Formula	Space group	Theory	Shear elastic modulus [GPa]	Young's modulus E [GPa]	Poisson's ratio	Mass density [g/cc]	Modulus of hydrostatic compression [GPa]	Elastic anisotropy (universal index)	observed
KCeGeSe4	P21	r²SCAN+rVV10	13.9	35.0	0.26	4.62	23.2	0.66	KCeGeSe4 (monoclinic): density 4.57 g/cm³ (calculated from X-ray cell)
La<sub>6</sub>AsTe<sub>5</sub>	C2/m	r²SCAN+rVV10	29.4	76.0	0.29	6.48	60.8	3.2	-
Pb(SCN)Cl	Pnma	r²SCAN	14.6	37.9	0.30	4.74	29.9	0.50	-
MgPd<sub>2</sub>Bi	Fm-3m	r²SCAN	22.8	63.6	0.40	10.1	104	1.3	-
Si3As4	P-43m	r²SCAN	46.4	113	0.21	4.22	65.8	0.36	-
CaIrSi<sub>2</sub>	Cmcm	r²SCAN	41.2	110	0.34	6.55	112	0.42	-
Fe<sub>2</sub>Pd<sub>6</sub>Ga	Fmmm	r²SCAN	42.9	119	0.38	10.5	170	4.4	-
MnPdTe2	R3m	r²SCAN+rVV10	13.0	34.5	0.33	6.75	33.1	0.53	-
Ca<sub>2</sub>LaIn<sub>3</sub>	Cmmm	r²SCAN	23.4	59.4	0.27	5.33	42.3	2.3	-
InAlSe2	I4/mcm	r²SCAN+rVV10	26.6	64.7	0.22	4.96	37.7	0.34	-
CrPTeS<sub>3</sub>	C2/m	r²SCAN+rVV10	17.1	42.3	0.24	3.65	21.3	3.4	-
Sc<sub>2</sub>ZnAs	Amm2	r²SCAN	59.2	146	0.23	5.04	91.8	0.65	-
TiCuSi	Pnma	r²SCAN	84.1	215	0.28	5.68	161	0.43	-
C<sub>12</sub>H<sub>14</sub>CuN<sub>4</sub>O<sub>4</sub>	Fdd2	r²SCAN+rVV10	5.5	14.5	0.33	1.73	11.5	13	-
Ni2In3	P-3m1	r²SCAN	55.3	142	0.28	8.72	109	0.16	-
Ba<sub>2</sub>CaCu<sub>4</sub>O<sub>8</sub>	Cmmm	r²SCAN	41.8	111	0.33	5.76	98.7	3.4	-
BaAg<sub>2</sub>Ga<sub>2</sub>	I4/mmm	r²SCAN	21.1	56.3	0.33	6.98	56.1	0.98	-
AcSb<sub>5</sub>O<sub>12</sub>	R-3m	r²SCAN	60.1	148	0.23	6.47	85.1	0.62	-
Zr<sub>5</sub>TaC<sub>6</sub>	C2/m	r²SCAN	190	454	0.20	7.74	248	0.01	-
PbCu(SO<sub>4</sub>)(OH)<sub>2</sub>	P2<sub>1</sub>/m	r²SCAN+rVV10	20.5	54.5	0.33	5.44	51.3	1.5	density 5.3 g/cm³ (linarite, specific gravity)
Mg<sub>2</sub>Rh<sub>3</sub>Ga	Cmmm	r²SCAN	82.0	208	0.27	8.32	152	0.08	-
WO2	P42/mnm	r²SCAN+U	99.3	264	0.33	10.2	256	2.4	WO2 (MoO2 type, monoclinic, P21/c): density 10.82 g/cm³ (X-ray)
V<sub>4</sub>RuGa	P4/mmm	r²SCAN	111	278	0.25	7.60	184	0.21	-
Nb2SiTe4	P-1	r²SCAN+rVV10	27.8	68.0	0.22	6.65	30.4	5.4	-
Sr2NCl	R-3m	r²SCAN	32.9	81.7	0.24	4.05	53.0	0.20	-
Ca4Ni2Zn3	C2/m	r²SCAN	21.4	54.7	0.28	3.89	40.0	1.1	-
SrMgSn	P63mc	r²SCAN	28.8	68.2	0.18	4.28	33.3	0.98	-
ScHfGe<sub>4</sub>	Amm2	r²SCAN	72.4	175	0.21	7.87	98.4	0.37	-
Hf2Ni4ZnGa	P-3m1	r²SCAN	63.5	169	0.33	10.7	170	0.07	-
Zr<sub>2</sub>MoGe<sub>6</sub>	C222	r²SCAN	101	243	0.20	7.75	134	0.12	-
UFe2Si2	I4/mmm	r²SCAN	36.7	100	0.36	8.63	123	8.9	-
Zr<sub>2</sub>V<sub>4</sub>Ga<sub>3</sub>N<sub>3</sub>	C2/c	r²SCAN	114	273	0.20	6.90	151	0.01	-